Simulation summary

With r²SCAN-D4//ωB97X-D3(BJ), we obtain for the gas-phase ion-pair formation e⁻ + InHMeCl → InHMe⁺ + Cl⁻ + e⁻ (remark: not checked against measurements) a thermodynamic threshold energy at 0 K of 6.98 eV.

With transition-state theory on HSE06-D3(BJ)//r²SCAN+rVV10, we obtain for the reaction Hf(NMe2)4 → HfC4H12N2* + C2H6N* + C2H6N* (Hf(NMe2)4 = tetrakis(dimethylamido)hafnium) at a full inhibitor layer of butanethiol (bound by BuSH → C4H9S* + H*; 0.7 per nm²) on dried amorphous SiO2, with strained, exposed Si and 1.4 free OH per nm² (1.45 nm² cell, gas at 10 Pa) (remark: not checked against measurements; an unconfirmed saddle; one patch of a glass that a learned potential made; the product can fall back, so it assumes a further step that takes 1 s; the slab has a lower form; with estimated vibrations) a log10 of the net rate per site in s⁻¹ at 150 °C, ignoring competing reactions of -2.1, a log10 of the net rate per site in s⁻¹ at 250 °C, ignoring competing reactions of -2.7 and a log10 of the net rate per site in s⁻¹ at 350 °C, ignoring competing reactions of -5.5.